Computed values

HSE06 hybrid DFT predicts that a Ga atom (bonded to 4 O at 1.92 to 2.09 Å and 1 Zn at 2.56 Å; 1.6 Å from the defect's centre; 5.4 Å into the amorphous InGa3Zn2O8 from the interface) at an O vacancy (charge 0; 6.5 Å into the amorphous InGa3Zn2O8 from the interface) in a stack of amorphous Al₂O₃/amorphous InGa₃Zn₂O₈ heterostructure (remark: one small model of the interface) has an IAO partial charge on Ga in the ground state of 0.47 e.
HSE06 hybrid DFT gives a Ga atom (bonded to 4 O at 1.91 to 2.08 Å and 1 N at 2.04 Å; bonded to the added N; 1.0 Å into the amorphous In3GaZn2O8 from the interface) at an O vacancy with added N (charge +1; 0.1 Å into the amorphous In3GaZn2O8 from the interface) in a stack of amorphous Al₂O₃/amorphous In₃GaZn₂O₈ heterostructure (remark: one small model of the interface) an IAO partial charge on Ga in the ground state of 1.03 e.
HSE06 hybrid DFT gives a Ga atom (bonded to 3 N at 1.86 to 1.87 Å; 2.4 Å from the defect's centre; 4.3 Å into the GaN from the interface at the N face (000-1) of GaN) at an N vacancy (charge +3; 3.6 Å into the GaN from the interface at the N face (000-1) of GaN) in a stack of pseudomorphic Al0.25Ga0.75N on GaN(0001) (remark: one small model of the interface; the alloy is an ordered stand-in) an IAO partial charge on Ga in the ground state of 0.88 e.
HSE06 hybrid DFT predicts that a Ga atom (bonded to 3 N at 1.92 to 1.95 Å and 1 S at 2.26 Å; bonded to the added S; 1.7 Å into the Al0.25Ga0.75N from the interface at the N face (000-1) of Al0.25Ga0.75N) at an N dangling bond (backed by two Ga and one Al) with S in place of the N (charge 0; 0.6 Å into the Al0.25Ga0.75N from the interface at the N face (000-1) of Al0.25Ga0.75N) in a stack of Al2O3 on Al0.25Ga0.75N(0001) (remark: one small model of the interface; the glass has partly ordered) has an IAO partial charge on Ga in the ground state of 0.73 e.
HSE06 hybrid DFT gives a Ga atom (bonded to 4 O at 1.81 to 1.91 Å; 3.8 Å from the defect's centre; 2.8 Å into the amorphous InGaZnO4 from the interface) at interstitial O (charge +2; 6.2 Å into the amorphous InGaZnO4 from the interface) in a stack of amorphous SiO2 on amorphous InGaZnO4 (remark: one small model of the interface; includes a wider rearrangement of the stack; an unsure alignment; atoms move off their sites) an IAO partial charge on Ga in the ground state of 1.03 e.
HSE06 hybrid DFT predicts that a Ga atom (bonded to 4 O at 1.80 to 1.91 Å; 4.6 Å from the defect's centre; 4.5 Å into the amorphous InGaZnO4 from the interface) at an O vacancy with added H (charge +3; 1.6 Å into the amorphous InGaZnO4 from the interface) in a stack of amorphous Al₂O₃/amorphous InGaZnO₄ heterostructure (remark: one small model of the interface; includes a wider rearrangement of the stack; an unsure alignment; atoms move off their sites; the passivant doesn't stay bonded at the defect) has an IAO partial charge on Ga in the ground state of 0.98 e.